Computed values

## ZnAlPS (R3m)
r2SCAN+D3(BJ)-ATM results
formation energy: -0.89 eV per atom

## K2Li2PbO4 (C2/m)
SevenNet-l3i5 (machine-learned potential) results
formation energy: -1.45 eV per atom